## non-crystalline InGaZnO4, Ga atom (bonded to 4 O; 2.39 Å from the defect) at interstitial H (charge -1; as a hydroxyl; nearest metals Ga at 2.3 Å, Ga at 2.4 Å, Ga at 2.7 Å, Zn at 2.7 Å and Zn at 2.7 Å)
LAK on r2SCAN geometries results
remark: such values missed their lab check; a learned potential made the glass; the structure isn't a minimum in HSE06; it may ionize in a larger cell; metals trap two of the electrons, and in HSE06 such forms are almost never as stable as charge +1; includes a lasting rearrangement of the glass
NQCC C_Q for Ga-71: -14.4 MHz

## single adatom of Mo on Cu(100) with one quarter of its top-layer sites taken by Al
RPBE results
remark: the same calculation in r2SCAN+rVV10 missed its lab check on metal adatoms; the added element's arrangement is assumed
Ead, free-atom reference (negative for exothermic adsorption): -2.331 eV

## clean W(110), C atom (in C6H6N; bonded to H and 2 C, and to 2 W of the surface) of the adsorbed product of the step aniline → NHPh* + H* (aniline dissociates at a bond to H), surface coverage 0.88 nm⁻²
r2SCAN ΔSCF on r2SCAN+rVV10 geometries results
remark: its lab check passed, but had no case like this; the product may have lower forms
C 1s BE (vs. EF, one-point calibration to experiment): 284.46 eV

## cadmium atom replacing tin in a free-standing 1T-SnS2 monolayer
r2SCAN+rVV10 results
remark: such values missed their lab check
(+/0) CTL above the VBM: 0.45 eV
(+/0) CTL below the CBM: 1.51 eV
vacuum-referenced (+1/0) charge transition level: -6.67 eV
(0/2-) CTL above the VBM: 1.38 eV
(0/2-) CTL below the CBM: 0.57 eV
vacuum-referenced (0/-2) charge transition level: -5.73 eV